Computed values

## gaseous MoCl2(OH)⁻, quintet, anion of: dichloro(hydroxo)molybdenum
ωB97X-D3(BJ) results
Hirshfeld charge on Mo: 0.28 e
least positive chlorine partial atomic charge (Hirshfeld): -0.47 e
maximum Cl partial atomic charge (Hirshfeld): -0.45 e
hydroxo ligand Hirshfeld charge q(OH): -0.36 e
Hirshfeld spin on Mo: 3.60
min. Hirshfeld spin on one Cl atom: 0.12

## gaseous MoF2Cl⁺, triplet, cation of: chlorodifluoromolybdenum
ωB97X-D3(BJ) results
Hirshfeld charge on Mo: 1.16 e
Hirshfeld (stockholder) charge of each F atom: -0.10 e
Hirshfeld charge on Cl: 0.05 e
Hirshfeld spin on Mo: 1.77
per-atom F Hirshfeld spin population: 0.02
Hirshfeld spin on Cl: 0.20

## gaseous MoH4, name: molybdenum tetrahydride
ωB97X-D3(BJ) results
Hirshfeld charge on Mo: 0.54 e
Hirshfeld (stockholder) charge of each H atom: -0.14 e
Hirshfeld spin on Mo: 1.95
per-atom H Hirshfeld spin population: 0.01

## gaseous Mo(PhEt)⁻, doublet, anion of: (ethylbenzene)molybdenum
ωB97X-D3(BJ) results
Hirshfeld charge on Mo: -0.17 e
Hirshfeld charge on the ethylbenzene ligand: -0.83 e
Hirshfeld spin on Mo: 0.89
Hirshfeld spin population on the ethylbenzene ligand: 0.11